single Pb atom on freestanding 1H-MoSe2 monolayer with two adjacent Se column vacancies (four Se atoms missing) by RPBE on r²SCAN+rVV10 geometries (remark: not checked against measurements; leaving the opening costs more) -> barrier to pass through the sheet from where it lands 2.30 eV
one Pt adatom on freestanding perfect 1H-WSe2 monolayer with the in-plane lattice expanded by 6% biaxially by r²SCAN+rVV10 (remark: not checked against measurements; a trap on the path costs more to leave) -> barrier to pass through the sheet from where it lands 0.99 eV
single cadmium adatom on suspended monolayer TiS2 (1T polytype) without defects by r²SCAN+rVV10 (remark: not checked against measurements) -> barrier to pass through the sheet from where it lands 3.13 eV
Sc adatom on free-standing 1H-WSe2 monolayer with a WSe_3 vacancy cut from the upper face, one W removed with three of its Se neighbours by HSE06+rVV10 on r²SCAN+rVV10 geometries (remark: not checked against measurements; leaving the opening costs more) -> barrier to pass through the sheet from where it lands (from above) 0.35 eV, barrier to pass through the sheet from where it lands (from below) 0.01 eV
one P atom on free-standing pristine monolayer 1H-WSe2 by RPBE-D3(0) on r²SCAN+rVV10 geometries (remark: r2SCAN+rVV10 missed the one such barrier measured; bonds of the sheet break open; a trap on the path costs more to leave; the atom probably desorbs more easily than it passes; partly strain, at r2SCAN+rVV10's lattice constant) -> barrier to pass through the sheet from where it lands 1.91 eV
Zn adatom on free-standing O-doped 1H-MoTe2 monolayer (one upper-face Te replaced by O) by rev-vdW-DF2 on r²SCAN+rVV10 geometries (remark: not checked against measurements; assumes that the spin changes freely) -> barrier to pass through the sheet from where it lands (from above) 2.74 eV, barrier to pass through the sheet from where it lands (from below) 2.50 eV
individual Br atom on a defect-free, free-standing trigonal prismatic (1H) MoS2 monolayer by rev-vdW-DF2 on r²SCAN+rVV10 geometries (remark: r2SCAN+rVV10 missed the one such barrier measured; bonds of the sheet break open; new bonds form within the sheet; the top may be in a higher spin state; the atom probably desorbs more easily than it passes; partly strain, at r2SCAN+rVV10's lattice constant) -> barrier to pass through the sheet from where it lands 8.28 eV
one lead atom on an unsupported 1H-WS2 monolayer with two neighbouring sulfur vacancies on the upper side by RPBE on r²SCAN+rVV10 geometries (remark: not checked against measurements; assumes that the spin changes freely) -> barrier to pass through the sheet from where it lands (from above) 6.99 eV, barrier to pass through the sheet from where it lands (from below) 5.66 eV
one Zr atom on free-standing monolayer 1H-WS2 with a vacancy of one W and all its six S neighbours by RPBE on r²SCAN+rVV10 geometries (remark: not checked against measurements; the empty opening is metastable; leaving the opening costs more) -> barrier to pass through the sheet from where it lands 0.30 eV
single Cd atom on free-standing ML 1T-HfSe2 with a top-bottom Se vacancy pair at the shortest possible separation by rev-vdW-DF2 on r²SCAN+rVV10 geometries (remark: not checked against measurements; the empty opening is metastable) -> barrier to pass through the sheet from where it lands 1.19 eV, barrier to pass through the sheet from its deepest site 1.19 eV
Zr adatom on free-standing 1H-MoTe2 monolayer with a Mo monovacancy by HSE06+rVV10 on r²SCAN+rVV10 geometries (remark: not checked against measurements; a trap on the path costs more to leave; leaving the opening costs more) -> barrier to pass through the sheet from where it lands 0.20 eV
one In adatom on freestanding perfect 1H-MoS2 monolayer with the in-plane lattice expanded by 4% biaxially by r²SCAN+rVV10 (remark: not checked against measurements) -> barrier to pass through the sheet from where it lands 4.56 eV
one O atom on free-standing monolayer h-BN with a 21.8° tilt boundary of pentagons and heptagons, with B-B bonds, the relaxed defect's two sides differ, and one is called the upper by HSE06-D3(BJ) on r²SCAN+rVV10 geometries (remark: r2SCAN+rVV10 missed the one such barrier measured; bonds of the sheet break open; only between two bound sites, not for getting free; leaving the opening costs more; partly strain, at r2SCAN+rVV10's lattice constant) -> barrier to pass through the sheet from where it lands (from above) 2.21 eV, barrier to pass through the sheet from where it lands (from below) 1.38 eV
single Ta atom on freestanding 1H-MoSe2 monolayer with two adjacent Se column vacancies (four Se atoms missing) by rev-vdW-DF2 on r²SCAN+rVV10 geometries (remark: not checked against measurements; a trap on the path costs more to leave; leaving the opening costs more) -> barrier to pass through the sheet from where it lands 0.39 eV
individual Br atom on a defect-free, free-standing trigonal prismatic (1H) WSe2 monolayer by r²SCAN+rVV10 (remark: r2SCAN+rVV10 missed the one such barrier measured; bonds of the sheet break open; new bonds form within the sheet; the atom probably desorbs more easily than it passes) -> barrier to pass through the sheet from where it lands 7.82 eV
one C atom on free-standing pristine monolayer h-BN by RPBE-D3(0) on r²SCAN+rVV10 geometries (remark: r2SCAN+rVV10 missed the one such barrier measured; bonds of the sheet break open; a trap on the path costs more to leave; the atom probably desorbs more easily than it passes; assumes that the spin changes freely; partly strain, at r2SCAN+rVV10's lattice constant) -> barrier to pass through the sheet from where it lands 1.54 eV
one Sr atom on a free-standing trigonal-prismatic (1H) MoTe2 monolayer lacking one Te atom in the upper face and the Te atom directly beneath it by RPBE on r²SCAN+rVV10 geometries (remark: not checked against measurements; leaving the opening costs more) -> barrier to pass through the sheet from where it lands 1.76 eV, barrier to pass through the sheet from its deepest site 1.96 eV
one Cd atom on free-standing monolayer 1T-SnS2 with two S vacancies, one in each face and as close as they can be by HSE06+rVV10 on r²SCAN+rVV10 geometries (remark: not checked against measurements) -> barrier to pass through the sheet from where it lands 0.61 eV
single Ga atom on free-standing ML 1T-ZrS2 with a top-bottom S vacancy pair at the shortest possible separation by rev-vdW-DF2 on r²SCAN+rVV10 geometries (remark: not checked against measurements; may not be converged; the empty opening is metastable; assumes that the spin changes freely) -> barrier to pass through the sheet from where it lands 0.67 eV